Calculated properties

La2Ir4AlSn3 (space group #115), neutral La vacancy, 30-atom supercell by DFT-r2SCAN → mean outward shift of the defect site's first shell of neighbours -0.018 Å, largest shift of a host atom 0.148 Å
Pb3SnSe4(100) surface (space group #139), t_film = 9.1 Å by DFT (LDA) (remark: doubtful: it includes the strain energy of another functional's geometry) → surface energy 0.33 J/m2
HfZr3NbN5 (space group #107), Se-on-N substitution (next to 4 Hf, 1 Nb and 1 Zr), substituted fraction x = 1/25 by rev-vdW-DF2 (remark: doubtful: it includes the strain energy of another functional's geometry) → substitution energy 4.89 eV
W3B(010) surface (space group #63), t_film = 9.2 Å by DFT-r2SCAN → surface energy 3.29 J/m2
Cu2CdSnS2Se2 (space group #42), Bi-on-Se substitution, substituted fraction x = 1/8 by DFT (LDA) (remark: doubtful: it includes the strain energy of another functional's geometry) → substitution energy 1.78 eV
Nb3V2CN4 (space group #156) by v2-sregTM → density of states within about 0.4 eV of the Fermi level 0.398 states/eV per atom
alpha-AgVO3(001) surface, t_film = 10.6 Å by LDA+U → calculated smallest direct gap 2.076 eV
NbS (space group #164), Cd-on-Nb substitution, substituted fraction x = 1/18 by PET-MAD-S 1.6 (machine-learned potential) → substitution energy 1.71 eV
Mg4Ag5Zn, (110) film, about 9 Å thick, with Cd for the outermost Mg by HSE12s → calculated band gap 0.00 eV
Sc4BiS2 (space group #11), neutral Sc vacancy (4-fold site), 28 atoms per supercell, pure elements as reference by DFT-PBEsol → defect formation energy 1.98 eV
SrIrCuZn(11-20) surface (space group #160), t_film = 6.4 Å by DFT-HSE06 → calculated band gap 0.00 eV
Bi3Sb3O3AsS5 (space group #8), near configuration by PBEsol+D3 (remark: doubtful: it includes the strain energy of another functional's geometry) → interaction energy of the pair (negative for attraction) 0.059 eV
TiCuGeSi (space group #129) by DFT-PBEsol → elastic constant C33 206.5 GPa, elastic constant C44 106.7 GPa, Poisson's ratio (Hill average) 0.235, longitudinal speed of sound in a polycrystal 6.414 km/s, transverse speed of sound in a polycrystal 3.775 km/s, elastic Debye temperature 517.9 K
Hf5Bi4(001) surface (space group #87), t_film = 7.6 Å by DFT-r2SCAN → mean distance to the nearest neighbour 2.941 Å, distance between the film's outermost nuclei 6.564 Å, shortest distance between two atoms 2.914 Å
IrBiP (space group #14) by vdW-DF3-opt1 (remark: doubtful: it includes the strain energy of another functional's geometry) → energy of formation -0.38 eV/atom
YbZn2As2(11-20) surface (space group #164), t_film = 8.3 Å by DFT-HSE06 (remark: doubtful: it includes the strain energy of another functional's geometry) → surface energy 0.72 J/m2